DFT results

Q: What does rev-vdW-DF2 give for the Cl-transfer step from adsorbed SiH2Cl to the Ir(111) surface, SiH2Cl* → SiH2* + Cl* (remark: further bonds break past the saddle)?
A: The Si-Cl distance in the transition state (breaking bond) is 2.50 Å, the magnitude of the transition state's imaginary frequency (rigid slab) is 79 cm-1, the net Bader charge on the adsorbate in the transition state is 0.47 e and the zero-point correction to the forward barrier is -0.02 eV.

Q: What does rev-vdW-DF2 give for *SiCl3F → *SiCl2F + *Cl on the Co/Si-terminated CoSi(100) facet (remark: DFT didn't follow the whole path)?
A: The Si-Cl distance in the transition state (breaking bond) is 2.14 Å, the magnitude of the transition state's imaginary frequency (rigid slab) is 115 cm-1, the net Bader charge on the adsorbate in the transition state is -0.19 e and the zero-point correction to the forward barrier is -0.02 eV.

Task: estimate the rev-vdW-DF2 result for SiHCl3* → SiHCl2* + Cl* on C49 TiSi2(021) (Si-terminated, a < c < b setting) (remark: a lower path, on which other bonds change too, may exist; the saddle is mainly another motion than the bond's breaking; further bonds break past the saddle).
Answer: Si-Cl distance in the transition state (breaking bond) 2.07 Å, magnitude of the transition state's imaginary frequency (rigid slab) 107 cm-1, net Bader charge on the adsorbate in the transition state -0.24 e and zero-point correction to the forward barrier -0.05 eV

Q: What does rev-vdW-DF2 give for the reaction SiHCl* → SiH* + Cl* on Ni/Si-terminated NiSi(111)?
A: The Si-Cl distance in the transition state (breaking bond) is 2.39 Å, the magnitude of the transition state's imaginary frequency (rigid slab) is 37 cm-1, the net Bader charge on the adsorbate in the transition state is -0.25 e and the zero-point correction to the forward barrier is -0.02 eV.